Computed values

## a-SiO₂ with an OH site density of 4.1 sites/nm², reaction [C5H9O2]* + Ru(EtCp)2 → EtCp* + [C5H9O2]Ru(EtCp) (Ru(EtCp)2 = bis(ethylcyclopentadienyl)ruthenium) at a full inhibitor layer of pivalic acid (bound by tBuCOOH + OH* → C5H9O2* + H2O; 2.8 per nm²), 1.45 nm² supercell, gas pressure 10 Pa
transition-state theory on HSE06-D3(BJ)//r2SCAN+rVV10 results
remark: not checked against measurements; from a constrained structure, not a true saddle; one patch of a glass that a learned potential made; the slab has a lower form; with estimated vibrations
base-10 logarithm of the unimolecular rate constant from the adsorbed state in s⁻¹ at 250 °C: -37.3

## a-Si₃N₄ with an areal density of 4.3 per nm² for NH₂ and 4.3 per nm² for NH, reaction nPrCOOH → C4H7O2* + H* (by O-H scission, opening one of the surface's Si-N bonds; nPrCOOH = butanoic acid), 1.16 nm² supercell, gas pressure 10 Pa
transition-state theory on ωB97M-V//r2SCAN+rVV10 results
remark: r2SCAN+rVV10 missed its lab check on sticking probabilities; its edge-sharing tetrahedra may be unusually reactive; one patch of a glass that a learned potential made; the slab has a lower form; with estimated vibrations
base-10 logarithm of the unimolecular rate constant from the adsorbed state in s⁻¹ at 250 °C: 9.0